compound, case, functional, remark, result
one Pt atom filling a single Mo vacancy 3.1 Å beneath the Si-terminated (112) facet of tetragonal-phase MoSi2, -, rev-vdW-DF2, this method missed its lab check on pure metals, "E_sub (Pt replacing Mo, solid Pt and Mo as references) 0.91 eV; segregation energy relative to the equivalent site 5.0 Å below the surface (negative if this site is favored) -0.38 eV"
Sn in place of one Si atom 2.5 Å below the Ni/Si-terminated NiSi(111) surface, axes b < a < c, BEEF-vdW on rescaled rev-vdW-DF2 geometries, the same calculation in rev-vdW-DF2 missed its lab check on pure metals, "energy to substitute tin for silicon, with solid α-tin and solid silicon as reservoirs 1.20 eV; segregation energy relative to the equivalent site 4.9 Å below the surface (negative if this site is favored) -0.04 eV"
single W_Co defect in the first atomic layer of CoSi2(110) (Co/Si termination), -, RPBE on rescaled rev-vdW-DF2 geometries, the same calculation in rev-vdW-DF2 missed its lab check on pure metals, "ΔE for host + W(s) → host with W replacing one Co + Co(s, ferromagnetic) 1.89 eV"
Cu(111) with one top-layer Cu atom replaced by Ga, -, r2SCAN+rVV10 on rescaled rev-vdW-DF2 geometries, the same calculation in rev-vdW-DF2 missed its lab check on pure metals, "substitution energy of Ga for Cu (Ga referenced to gas-phase GaH3 minus 3/2 H2, Cu to solid Cu) -2.42 eV; segregation energy relative to the equivalent site 4.1 Å below the surface (negative if this site is favored) -0.46 eV"
N in place of one Ti atom in the top plane of the Si/Ti-terminated C54-TiSi2(131) surface, "c > b > a cell setting, N does not stay on the site when relaxed", rev-vdW-DF2, "this method missed its lab check on pure metals; metastable, as the impurity lies lower away from the site", "substitution energy of N for Ti (N referenced to gas-phase NH3 minus 3/2 H2, Ti to solid Ti) 1.67 eV; segregation energy relative to the equivalent site 4.6 Å below the surface (negative if this site is favored) -2.55 eV"
single ruthenium solute atom on a substitutional site 5.2 Å below the (111) surface of molybdenum, -, rev-vdW-DF2, this method missed its lab check on pure metals, "E_sub (Ru replacing Mo, solid Ru and Mo as references) 0.56 eV"
substitutional Ti at a top-layer Ni site of the Ni-terminated δ-Ni2Si(100) surface, lattice constants ordered b < a < c, rev-vdW-DF2, this method missed its lab check on pure metals; the clean slab may be magnetic, "ΔE for host + Ti(s) → host with Ti replacing one Ni + Ni(s, ferromagnetic) 0.06 eV"
Ti in place of one Si atom 4.1 Å below the Si-terminated NbSi2(10-12) surface, -, RPBE on rescaled rev-vdW-DF2 geometries, the same calculation in rev-vdW-DF2 missed its lab check on pure metals, "E_sub (Ti replacing Si, solid Ti and Si as references) 0.99 eV"
As in place of one Pt atom in the top plane of the Pt(111) surface, -, BEEF-vdW on rescaled rev-vdW-DF2 geometries, the same calculation in rev-vdW-DF2 missed its lab check on pure metals, "substitution energy of As for Pt (As referenced to gas-phase AsH3 minus 3/2 H2, Pt to solid Pt) -1.55 eV; segregation energy relative to the equivalent site 4.6 Å below the surface (negative if this site is favored) -0.69 eV"
one zinc atom incorporated on the silicon sublattice in the outermost plane of the silicon-terminated (110) face of Mo3Si, -, BEEF-vdW on rescaled rev-vdW-DF2 geometries, the same calculation in rev-vdW-DF2 missed its lab check on pure metals, "E_sub (Zn replacing Si, solid Zn and Si as references) 1.01 eV; segregation energy relative to the equivalent site 3.2 Å below the surface (negative if this site is favored) -0.17 eV"
substitutional Ge at the Sc site 0.2 Å below the Al/Sc-terminated Al3Sc(111) surface, -, r2SCAN+rVV10 on rescaled rev-vdW-DF2 geometries, the same calculation in rev-vdW-DF2 missed its lab check on pure metals, "E_sub (Ge replacing Sc, solid Ge and Sc as references) 2.23 eV; segregation energy relative to the equivalent site 4.9 Å below the surface (negative if this site is favored) -1.15 eV"
one gallium atom replacing silicon 2.1 Å into CsCl-type RuSi from the (110) facet terminated by ruthenium and silicon, -, rev-vdW-DF2, this method missed its lab check on pure metals, "substitution energy of Ga for Si (Ga referenced to gas-phase GaH3 minus 3/2 H2, Si to solid Si) -0.85 eV; segregation energy relative to the equivalent site 4.2 Å below the surface (negative if this site is favored) 0.16 eV"
As_Ru defect 1.3 Å beneath the Al-terminated (100) surface of RuAl, -, r2SCAN+rVV10 on rescaled rev-vdW-DF2 geometries, "the same calculation in rev-vdW-DF2 missed its lab check on pure metals; metastable, as the impurity lies over 1 eV lower away from the site", "substitution energy of As for Ru (As referenced to gas-phase AsH3 minus 3/2 H2, Ru to solid Ru) 1.53 eV; segregation energy relative to the equivalent site 4.3 Å below the surface (negative if this site is favored) 1.00 eV"
single Ir-for-Cu substitution 1.0 Å under the terminating Al plane of θ-CuAl2(001), -, RPBE on rescaled rev-vdW-DF2 geometries, the same calculation in rev-vdW-DF2 missed its lab check on pure metals, "E_sub (Ir replacing Cu, solid Ir and Cu as references) -1.93 eV; segregation energy relative to the equivalent site 3.5 Å below the surface (negative if this site is favored) -0.15 eV"
Si-terminated MnP-type RhSi(011) with one Si atom replaced by Zn at a depth of 4.2 Å, lattice constants ordered b < a < c, rev-vdW-DF2, this method missed its lab check on pure metals, "E_sub (Zn replacing Si, solid Zn and Si as references) 1.50 eV"
substitutional Au on the Ta site in amorphous Ta36Si14N50, site average, RPBE on r2SCAN geometries, not checked against measurements; a learned potential made the glass; the glass settled further at some sites; only 1 site gave a value, "ΔE_sub, reference: bulk Au, bulk Ta 2.64 eV"